Calculated properties

At the r²SCAN level, W in Im-3m (uniaxial tension along [111] superimposed on a constant hydrostatic tensile stress of 2 GPa, other stress components relaxed, stress and strain relative to the hydrostatic state) shows a length of the most stretched W–W bond at 12.5% tensile strain of 3.092 angstrom, a length of the most stretched W–W bond at 15% tensile strain of 3.161 angstrom, a length of the most stretched W–W bond at 17.5% tensile strain of 3.229 angstrom, a length of the most stretched W–W bond at 20% tensile strain of 3.298 angstrom, a length of the most stretched W–W bond at 22.5% tensile strain of 3.367 angstrom and a length of the most stretched W–W bond at 25% tensile strain of 3.435 angstrom.